First-principles data

formula & functional & work of separation [J/m²] & shortest distance across [Å] & interface dipole [eV] \\
\hline
Fd-3m Ag2MoO4(110) on top of Fm-3m CaF2(110) & r2SCAN+rVV10 & 0.674 & 2.27 & 1.07 \\